Within DFT-r2SCAN, YMo2W2Cu3O12 (space group C2/m) (remark: doubtful: differences from other cells or methods may come from unequal k-meshes, smearings or other settings) is found to have a maximum local spin moment of 1.474 Bohr magnetons. thortveitite-type Sc2Ge2O7 (space group C2/m) was studied in DFT-HSE06, where its cell parameter a equals 6.544 Å, its lattice parameter b equals 8.719 Å, its length of lattice vector c equals 4.923 Å and its lattice parameter β (conventional cell) equals 102.7 degrees. An isolated sheet of InSbSeTe2 was studied in EV93, where its computed maximum gap around the Fermi energy equals 0.773 eV and its computed occupied-unoccupied gap equals 0.773 eV. Within DFT-PBEsol, a neutral Mn antisite on the Y site in monoclinic Cr1 Mn1 O6 Y2 (space group P21/c) (40-atom host supercell, chemical potentials taken from the elemental phases) (remark: not the ground state) is found to have a formation energy E_f of 5.83 eV. Within vdW-DF2, Mo substituting for Mn in MnFeAs (space group F-43m) (1 in 8) (remark: doubtful) is found to have a ΔE_sub of -0.41 eV. Within DFT-r2SCAN, a bromine substitutional on oxygen (Br_{O}) (site 1 of 3) in magnesium orthovanadate (space group Cmce) (substitution level 1/16) is found to have a cell parameter a of 6.158 Å, a lattice parameter b of 11.65 Å, a length of lattice vector c of 8.561 Å, a mean nearest-neighbor distance dNN of the dopant site of 2.467 Å and a volume change per atom of 7.417 %. As substituting for S in a sheet of YZnPS (1 in 8) was studied in DFT (LDA) (remark: doubtful), where its work function φ equals 6.33 eV. P substituting for N in Ti3Zn3N (space group Fd-3m) (1 in 4) was studied in r2SCAN+D3(BJ), where its ΔE_sub equals 2.15 eV. Within r2SCAN+rVV10, a hafnium substitutional on tantalum (HfTa) (4-fold site) in Ta5B2P (space group Fmmm) (substitution level 1/20) is found to have an average DOS within approximately ±0.4 eV of the Fermi level of 0.193 states/eV per atom. Within DFT-PBEsol, a film with its surfaces parallel to the (100) planes of Sr2RhCuO6 (thickness t ≈ 10 Å) is found to have a work function φ of 5.23 eV. MgBeZn2Te4 (space group Pm) was studied in DFT-PBEsol, where its average distance from Be to its 4 nearest neighbors equals 2.475 Å and its average distance from Mg to its 4 nearest neighbors equals 2.753 Å. Within DFT-PBEsol, Cl substituting for O (site 1 of 4) in Ba2Nb5O9 (space group P4/mmm) (1 in 18) is found to have an average DOS within approximately ±0.4 eV of the Fermi level of 0.272 states/eV per atom. L10 VRh(101) surface (4.3-Å-thick slab) was studied in DFT-PBEsol (remark: doubtful: the cells may differ in a second way, such as a distortion that only some of them made, so their differences needn't come from the stated change), where its average DOS within approximately ±0.2 eV of the Fermi level equals 1.706 states/eV per atom. Ba2GeO2S2(010) surface (space group P21/m) (6.1-Å-thick slab) was studied in r2SCAN+D3(BJ), where its computed minimum direct band gap equals 3.874 eV. Within DFT-r2SCAN, Ca2MnN3 (space group P-1) (remark: doubtful) is found to have an arithmetic mean of the Voigt and Reuss shear moduli of 54.94 GPa, a polycrystalline Young's modulus (Hill) of 141.3 GPa, a Poisson's ratio νH in the Hill approximation of 0.286, a longitudinal sound velocity vl (polycrystalline) of 7.061 km/s, a transverse acoustic velocity vT in polycrystalline form of 3.866 km/s and a θD^el of 541.2 K. MoGeSi(110) surface (space group P4/mmm) (9.2-Å-thick slab) was studied in DFT-r2SCAN, where its work function φ equals 4.21 eV. Within DFT-HSE06, HfAsO4F (space group C2/m) is found to have a computed maximum gap around the Fermi energy of 6.840 eV and a computed occupied-unoccupied gap of 6.840 eV. Within DFT-HSE06, PtCu3(0001) surface (space group P63/mmc) (4.2-Å-thick slab) (remark: doubtful) is found to have a work function φ of 4.99 eV. Within DFT-HSE06, a neutral Ir vacancy (site 1 of 3) in Sr2Ir4AlGe3 (space group P-4m2) (30-atom cell) is found to have an average DOS within approximately ±0.4 eV of the Fermi level of 0.391 states/eV per atom. Within HISS, a copper substitutional on indium (CuIn) (6-fold site) in Pt2In3 (space group P-3m1) (substitution level 1/18) is found to have an average DOS within approximately ±0.4 eV of the Fermi level of 0.200 states/eV per atom. Within rMS-RPBEl, Hf4ZrRh(110) surface (space group P4/mmm) (6.8-Å-thick slab) is found to have an average DOS within approximately ±0.2 eV of the Fermi level of 1.196 states/eV per atom. CuIn2PSe2 (space group I-4m2) was studied in DFT-r2SCAN (remark: doubtful: the gap is so narrow that the bands may be crossed or inverted), where its computed minimum direct band gap equals 0.095 eV. A neutral selenium interstitial (Se_{i}) in ordered W0.25Mo0.75S0.25Se1.75 (space group P3m1) (36 atoms/cell) was studied in GW (G₀W₀@PBEsol), where its computed maximum gap around the Fermi energy equals 0.750 eV and its computed occupied-unoccupied gap equals 0.750 eV. Within r2SCAN+SOC, a neutral Ca vacancy in CaIn3 (space group P63/mmc) (24-atom cell, Ca-rich) (remark: doubtful: it includes the strain energy of another functional's geometry) is found to have a formation energy E_f of 1.91 eV. Within r2SCAN+SOC, a thallium substitutional on aluminum (TlAl) in Ca3AuAl3Ge2 (space group P31m) (substitution level 1/9) (remark: doubtful: it includes the strain energy of another functional's geometry) is found to have a ΔE_sub of 0.60 eV. Ti2CO (space group P4/mmm) was studied in DFT-PBEsol, where its volume per atom equals 9.6 Å³/atom. Within DFT-r2SCAN, Sc2NiAs(010) surface (space group Amm2) (7.3-Å-thick slab) is found to have an average DOS within approximately ±0.2 eV of the Fermi level of 0.593 states/eV per atom. Within DFT-r2SCAN, a neutral vacant palladium site (VPd) in MnPdP (space group P4/nmm) (vs. pure elements, 24 atoms/cell) is found to have a formation energy E_f of 1.06 eV. Within DFT-PBEsol, Hf3Fe (space group Cmcm) is found to have a formation enthalpy of -0.16 eV atom⁻¹. Within DFT-r2SCAN, TiCr3CuTe8 (space group R3m) is found to have an average DOS within approximately ±0.4 eV of the Fermi level of 0.362 states/eV per atom, a spin polarisation in the vicinity of the Fermi level of 25.58 %, a maximum local spin moment of 3.182 Bohr magnetons and a mixing energy relative to Ti4CuTe8 and Cr4CuTe8 in the F-43m structure of -2.830 meV per atom. A (001) film of Nb2VC2 (about 11 Å thick (on the ordered crystal's own axes)) was studied in DFT-PBEsol, where its cell parameter a equals 4.469 Å, its lattice parameter b equals 9.703 Å, its average distance from each atom to its closest neighbor equals 2.009 Å and its geometric thickness (center to center of the outermost atoms) equals 9.677 Å. Br substituting for Se in Y6P3TeSe2 (space group P-1) (1 in 6) was studied in DFT-r2SCAN, where its cell parameter a equals 4.060 Å, its lattice parameter b equals 8.298 Å, its length of lattice vector c equals 9.236 Å, its ⟨dNN⟩ (dopant site, 6-fold coordination) equals 3.111 Å and its volume change per atom equals 0.501 %.